PBEsol on r2SCAN+rVV10 geometries run on a free-standing (010) film of 6 cation layers cut from monoclinic (P21/c) HfO2, at +1.5% biaxial strain, bare (remark: not checked against measurements) finished: surface energy (mean of both faces, relative to the equally strained crystal) = 1.6 J/m2, energy above the unstrained bulk P21/c phase = 448.6 meV per cation, energy of the equally strained parent crystal relative to the unstrained bulk monoclinic (P21/c) phase = 10.9 meV per cation, magnitude of the vacuum potential step across the slab = 0.00 eV
rev-vdW-DF2 run on Rh₂Si (0 0 1) (Pnma), outer planes as cut: Si/Rh/Rh/Si at depths of 0.0/0.3/1.3/1.6 Å, axes: 5.5 × 3.9 × 7.4 Å (remark: not checked against measurements) finished: surface energy (at mid-range chemical potentials) = 2.3 J/m2, surface energy (Si-poor limit) = 2.5 J/m2, surface energy (Si-rich limit) = 2.2 J/m2
r2SCAN+rVV10 run on freestanding Hf₀.₅Zr₀.₅O₂ membrane with (010) faces and 4 cation layers, derived from the polar oIII polymorph (Pca2_1), polar axis c, Hf and Zr in alternate planes, in-plane lattice relaxed, with areas as cut, bare (remark: not checked against measurements) finished: surface energy (mean of both faces) = 2.2 J/m2, relative energy with the bulk monoclinic (P21/c) phase set to zero = 931.6 meV per cation, bulk energy of the parent phase with respect to monoclinic P21/c bulk = 38.7 meV per cation, magnitude of the vacuum potential step across the slab = 0.00 eV
one-shot HSE06 on r2SCAN+rVV10 orbitals and geometries run on free-standing (0001) film of 12 cation layers cut from layered hexagonal (P63/mmc) AlN, indexing cell: 3.3 × 3.3 × 4.1 Å, adsorbates: none (remark: not checked against measurements) finished: surface energy (mean of both faces) = 0.9 J/m2, excess energy over wurtzite bulk (P63mc) = 313.6 meV per cation, energy of the crystal that it was cut from relative to the bulk wurtzite (P63mc) phase = 227.3 meV per cation
LDA on r2SCAN+rVV10 geometries run on free-standing (100) slab of tetragonal (P42/nmc) ZrO₂ with 8 cation layers, HCl adsorbed on both surfaces at 3 per 37 Å² each, indexed to lattice parameters 3.6, 3.6 and 5.2 Å (remark: not checked against measurements) finished: surface energy (mean of both faces, relative to the crystal and free HCl at 0 K) = -0.7 J/m2, formation energy relative to monoclinic P21/c bulk and gas-phase HCl at 0 K = -140.3 meV per cation, bulk energy of the parent phase with respect to monoclinic P21/c bulk = 54.7 meV per cation
r2SCAN+rVV10 run on free-standing wurtzite (P6_3mc) ZnO(0001) slab with 6 cation layers, (2×2) surface cell of 36 Å², Cl⁻ added to the positive face and H⁺ to the negative face, 2 of each (remark: not checked against measurements) finished: surface energy (mean of both faces, relative to the crystal and free HCl at 0 K) = 0.3 J/m2, ΔE vs. bulk WZ (P63mc) + free HCl at 0 K = 47.5 meV per cation
optB88-vdW//rev-vdW-DF2 run on VSi₂ (101̄3) (P6₂22), outer planes as cut: Si2/V/Si2/Si at depths of 0.0/0.3/0.6/0.9 Å (remark: not checked against measurements) finished: surface energy (at mid-range chemical potentials) = 2.3 J/m2
PBEsol on r2SCAN+rVV10 geometries run on free-standing rutile (P42/mnm) TiO₂(100) slab with 6 cation layers, cell: 2×2, cell area: 54 Å², NH₃ uptake: 3 per face per cell (remark: not checked against measurements) finished: surface energy (mean of both faces, relative to the crystal and free NH3 at 0 K) = -0.1 J/m2, mean NH₃ uptake energy per molecule, relative to the adsorbate-free film (negative if downhill) = -0.978 eV
r2SCAN+rVV10 on rescaled PBEsol geometries run on MoSi₂ (1 1 0), C11b structure, unreconstructed (remark: not checked against measurements) finished: surface energy = 2.6 J/m2
optB88-vdW//rev-vdW-DF2 run on HfSi (Pnma), (100) surface, outer planes as cut: Hf/Si/Si/Hf at depths of 0.0/0.9/1.5/2.4 Å, axes: 6.9 × 3.8 × 5.2 Å (remark: not checked against measurements) finished: surface energy = 2.5 J/m2
RPBE//rev-vdW-DF2 run on Al₃Ti (1 0 1) (I4/mmm), outer planes as cut: Al/Ti/Al/Al at depths of 0.0/0.9/1.8/2.6 Å, axes: 3.8 × 3.8 × 8.6 Å (remark: not checked against measurements) finished: surface energy (at mid-range chemical potentials) = 2.0 J/m2
r2SCAN+rVV10//rev-vdW-DF2 run on WAl₅ (101̄1) (P6₃22), outer planes as cut: Al/Al/Al/Al at depths of 0.0/0.3/0.6/1.0 Å, number 2 by rising energy of 3 such terminations, which differ deeper down (remark: not checked against measurements) finished: surface energy (at mid-range chemical potentials) = 1.8 J/m2